We ran r2SCAN+rVV10 on FrHPo (Amm2) and found that its L* value is 69, its redness (a*) is 0.00, its CIELAB b* (+ yellow, − blue) is 7 and its C* (CIELAB color) is 7.

When TmAgSn (P-62m) is calculated with DFT (r2SCAN), the L* value is 76, the redness (a*) is -2, the CIELAB b* (+ yellow, − blue) is -1 and the C* (CIELAB color) is 3.

When Pd12CuGa3 (P4/mmm) is calculated with DFT (r2SCAN), the L* value is 82, the redness (a*) is 1, the CIELAB b* (+ yellow, − blue) is 3 and the C* (CIELAB color) is 3.

When Y2Ga2Te (R-3m) is calculated with DFT (r2SCAN), the L* value is 75, the redness (a*) is -5, the CIELAB b* (+ yellow, − blue) is 4 and the C* (CIELAB color) is 6.

We ran DFT (r2SCAN) on Ba3AlSb2O9 (P-3m1) and found that its L* value is 38, its redness (a*) is 3, its CIELAB b* (+ yellow, − blue) is 7 and its C* (CIELAB color) is 7.

We ran DFT (r2SCAN) on SrAgTe2S4 (I-42m) and found that its L* value is 73, its redness (a*) is -2, its CIELAB b* (+ yellow, − blue) is 7 and its C* (CIELAB color) is 8.

We ran DFT (r2SCAN) on Sr2Ni4SnAs3 (P-4m2) and found that its L* value is 71, its redness (a*) is 4, its CIELAB b* (+ yellow, − blue) is 19 and its C* (CIELAB color) is 19.

When TiSbS2 (R-3m) is calculated with DFT (r2SCAN), the L* value is 77, the redness (a*) is -3, the CIELAB b* (+ yellow, − blue) is 4 and the C* (CIELAB color) is 5.